{"formula": "C₂FeSc", "sg": "P4/nmm", "case": "Mo_Fe, on 1 of 8 sublattice sites", "xc": "r²SCAN", "remark": "doubtful: it includes the strain energy of another functional's geometry", "substitutional energy [eV]": 1.43}
{"formula": "TiMo2TaSi4", "sg": "Pmm2", "case": "W substituting for Mo (next to 2 Mo, 6 Si and 4 Ta), 1 in 8", "xc": "PBEsol", "substitutional energy [eV]": 0.37}
{"formula": "Mo₂STe₇V₂", "sg": "P3m1", "case": "Ta_V (6-fold site), on 1 of 6 sublattice sites", "xc": "rVV10", "substitutional energy [eV]": 0.07}
{"formula": "Ti2TaMoCo8", "sg": "Pmm2", "case": "Hf substituting for Ti (next to 12 Co, 2 Ta and 2 Ti), 1 in 4", "xc": "PBEsol", "substitutional energy [eV]": -0.19}
{"formula": "As₅Ga₆In₂Sb₃", "sg": "P3m1", "case": "Ge_Sb (next to 1 Ga and 3 In), on 1 of 9 sublattice sites", "xc": "r2SCAN+D3(BJ)-ATM", "substitutional energy [eV]": 0.09}
{"formula": "CoSi₄", "sg": "I4/mmm", "case": "Zn_Co, on 1 of 5 sublattice sites", "xc": "AM05", "remark": "doubtful: it includes the strain energy of another functional's geometry", "substitutional energy [eV]": 3.98}
{"formula": "Y3Sb2Se", "sg": "P-3m1", "case": "I substituting for Se, 1 in 4", "xc": "PBEsol", "substitutional energy [eV]": 1.88}
{"formula": "In5GaP4Sb2", "sg": "Cm", "case": "Pb substituting for In (site 2 of 5), 1 in 15", "xc": "AM05", "remark": "doubtful: it includes the strain energy of another functional's geometry", "substitutional energy [eV]": 1.26}
{"formula": "BTe₄Zr₄", "sg": "C2/m", "case": "Se_Te (4-fold site), on 1 of 12 sublattice sites", "xc": "HSE06", "substitutional energy [eV]": -0.76}
{"formula": "Cd₂STe₃Zn₂", "sg": "Pm", "case": "In_Zn (next to 4 Te), on 1 of 8 sublattice sites", "xc": "r²SCAN", "remark": "doubtful", "substitutional energy [eV]": 1.08}
{"formula": "CuSi₃Sr", "sg": "I4mm", "case": "In_Si (5-fold site), on 1 of 27 sublattice sites", "xc": "PBEsol", "substitutional energy [eV]": 0.59}
{"formula": "BiSb₃Y₄", "sg": "Pm3̄m", "case": "Te_Bi, on 1 of 4 sublattice sites", "xc": "MACE-MPA-0 (machine-learned potential)", "substitutional energy [eV]": -1.34}